Simulation summary

Crystal	Space group	Theory	Remark	Result
Ba2SiS4	Pnma	r2SCAN+rVV10	-	average Bader volume per Ba atom 26.6 Å³; average Bader volume per Si atom 5.3 Å³; average Bader volume per S atom 30.7 Å³
SrYbH2Cl2	P4mm	DFT (r2SCAN)	-	average electron effective mass 0.57 mₑ
CePtGa3	I4mm	DFT (r2SCAN)	-	magnitude of m_s(Ce) with SOC 0.92 μB
Cr2MnAuN	Pmm2	DFT (r2SCAN)	-	DOS at the Fermi level 0.26 per eV per atom
BaSr2PbS4	Imma	r2SCAN+rVV10 shifted to the HSE06 gap	-	refractive index in the long-wavelength limit 2.35; ε_∞ 5.53; refractive index at 589 nm 2.50; birefringence in the long-wavelength limit 0.010; birefringence at 589 nm 0.016; Abbe number 12
Ba4AuZn2	Cmcm	DFT (r2SCAN)	-	DOS at the Fermi level 0.89 per eV per atom
CaCuGe	P63/mmc	DFT (r2SCAN)	-	reflectance at a wavelength of 450 nm 56 %; reflectance at a wavelength of 550 nm 60 %; reflectance at a wavelength of 633 nm 48 %; reflectance at a wavelength of 650 nm 48 %
Rb2Pu2O7	Imma	r2SCAN+U	-	valence band edge splitting ΔE_v between spin channels 1.02 eV; energy separation between the spin-up and spin-down conduction band minima 0.73 eV
La4GaSeS2	P2/m	r2SCAN+rVV10	-	unscreened plasma frequency 2.80 eV; √⟨v_F²⟩ 4.03 ×10⁵ m/s; λ × ρ_0 27.2 ×10⁻¹⁶ Ω m²; plasma frequency along the direction where it is lowest 2.48 eV; highest plasma frequency ω_p in any direction 3.17 eV; ρ_0λ along the best axis 22.2 ×10⁻¹⁶ Ω m²
YAsO3	R3m	DFT (r2SCAN)	-	calculated bandgap energy 4.67 eV
Nb3W2Mo2	P-1	DFT (r2SCAN)	-	unscreened Drude plasma frequency ħω_p 7.27 eV; minimum unscreened ħω_p over polarizations 7.04 eV; lowest plasmon energy 10.79 eV; negative of the ratio of the real to the imaginary part of the permittivity at 633 nm 0.19; solar absorptance at zero transmittance 32 %; T_vis of a 10 nm film 18 %
YScIr2	P4/mmm	DFT (r2SCAN)	-	formation enthalpy -0.96 eV/atom
Hf2S	P63/mmc	DFT (r2SCAN)	-	average Bader volume per Hf atom 19.0 Å³; average Bader volume per S atom 20.1 Å³
La3TiN4	Pmn21	DFT (r2SCAN)	-	5d orbital population per La atom (occupied states) 1.5; mean energy of the filled lanthanum 5d states measured from the Fermi level -3.56 eV; 4f orbital population per La atom (occupied states) 0.2; mean energy of the filled lanthanum 4f states measured from the Fermi level -3.03 eV; 3d orbital population per Ti atom (occupied states) 2.2; mean energy of the filled titanium 3d states measured from the Fermi level -3.89 eV
Sc4AuGeO	Cmcm	DFT (r2SCAN)	-	unscreened Drude plasma frequency ħω_p 1.81 eV; minimum unscreened ħω_p over polarizations 1.19 eV; lowest plasmon energy 13.89 eV; solar absorptance at zero transmittance 49 %; T_vis of a 10 nm film 31 %; width of the energy range where the principal components of Re ε differ in sign 0.00 eV
TaRu2Pt	P4/mmm	DFT (r2SCAN)	-	5d orbital population per Ta atom (occupied states) 3.8; mean energy of the filled tantalum 5d states measured from the Fermi level -3.13 eV; 4d orbital population per Ru atom (occupied states) 7.3; mean energy of the filled ruthenium 4d states measured from the Fermi level -2.58 eV; 5d orbital population per Pt atom (occupied states) 8.7; mean energy of the filled platinum 5d states measured from the Fermi level -4.25 eV
Ca2MgPd2	Immm	DFT (r2SCAN)	-	DOS at the Fermi level 0.41 per eV per atom
FeCo2RhN	P4/mmm	DFT (r2SCAN)	-	optical absorption per unit volume of a small spherical particle in water between 400 and 700 nm 13 μm²/μm³; optical absorption per unit volume of a small spherical particle in water between 700 and 1350 nm 5.1 μm²/μm³
La2Cu3InGa4	P-4m2	DFT (r2SCAN)	-	orbital-resolved DOS at E_F for La 5d (eV⁻¹ per La atom) 0.73; orbital-resolved DOS at E_F for La 4f (eV⁻¹ per La atom) 0.078; orbital-resolved DOS at E_F for Cu 3d (eV⁻¹ per Cu atom) 0.12; orbital-resolved DOS at E_F for In 5s (eV⁻¹ per In atom) 0.020; orbital-resolved DOS at E_F for In 5p (eV⁻¹ per In atom) 0.18; orbital-resolved DOS at E_F for Ga 4s (eV⁻¹ per Ga atom) 0.032
Cu4AuSi	Imma	DFT (r2SCAN)	-	reflectance at a wavelength of 450 nm 60 %; reflectance at a wavelength of 550 nm 68 %; reflectance at a wavelength of 633 nm 76 %; reflectance at a wavelength of 650 nm 77 %
Sr2Pd4Sn3Ge	P-4m2	DFT (r2SCAN)	-	unscreened plasma frequency 4.87 eV; √⟨v_F²⟩ 6.64 ×10⁵ m/s; λ × ρ_0 14.1 ×10⁻¹⁶ Ω m²; plasma frequency along the direction where it is lowest 3.11 eV; highest plasma frequency ω_p in any direction 5.54 eV; ρ_0λ along the best axis 10.8 ×10⁻¹⁶ Ω m²
Hf4GaC2Bi	P-6m2	DFT (r2SCAN)	-	D(E_F) with spin-orbit interaction 0.26 per eV per atom
C7H20Cl3CoN4O5	Pc	r2SCAN+rVV10	-	hole effective mass along a 3.3 mₑ
high-temperature clinoenstatite (MgSiO3)	-	DFT (r2SCAN)	-	stiffness matrix element C11 205 GPa; stiffness matrix element C12 82.3 GPa; stiffness matrix element C13 91.5 GPa; stiffness matrix element C22 169 GPa; stiffness matrix element C23 72.0 GPa; stiffness matrix element C33 229 GPa
LaMgCuAu	F-43m	DFT (r2SCAN)	-	perceptual lightness L* 80; CIE a* 2; b* coordinate in CIELAB colour space 11; colour coordinate C* (CIELAB) 11
KLiY2Cl8	P2/m	r2SCAN+rVV10	-	electric field gradient V_zz at K -1.58 ×10²¹ V/m²; potassium electric field gradient (EFG) asymmetry parameter 0.78; modulus of the potassium nuclear quadrupole coupling e²Qq/h 2.31 MHz; highest nuclear quadrupole resonance frequency of potassium 1.27 MHz; electric field gradient V_zz at Li 0.112 ×10²¹ V/m²; lithium electric field gradient (EFG) asymmetry parameter 0.51
CsKPuCl6	P-31c	r2SCAN+rVV10	-	electron density-of-states effective mass 18 mₑ; effective density of states at the conduction band edge at 300 K 1.9e+21 per cm³; energy separation to the next conduction band of the same spin 0.00 eV; opposite-spin CB edge relative to the overall CB minimum 1.02 eV; effective hole mass 22 mₑ; m_h* (DOS) 7.0 mₑ
ScAg4	I4/m	DFT (r2SCAN)	-	formation enthalpy -0.19 eV/atom
CsNiUTe3	Cmcm	r2SCAN+rVV10	-	max. atomic-sphere spin moment m_s 2.19 μB; altermagnetic stabilisation energy, min E_other − min E_AM -35 meV per magnetic atom
Rb2U3SnS8	R3m	r2SCAN+rVV10	-	magnitude of m_s(U) with SOC 1.76 μB; total spin moment (SOC included) 5.66 μB per formula unit
VCuSn4	P4/mcc	DFT (r2SCAN)	-	modulus of the copper nuclear quadrupole coupling e²Qq/h 7.50 MHz; highest nuclear quadrupole resonance frequency of copper 3.75 MHz; electric field gradient V_zz at Sn -15.9 ×10²¹ V/m²; tin electric field gradient (EFG) asymmetry parameter 0.45
LaTiSb2	P4/nmm	r2SCAN+rVV10	metallic, and in good metals electrons carry most of the heat	K/G 1.67; speed of sound (longitudinal) 4.43 km s⁻¹; shear wave velocity 2.55 km s⁻¹; average speed of sound 2.83 km s⁻¹; θ_D 283 K; theoretical minimum κ_L 0.60 W m-1 K-1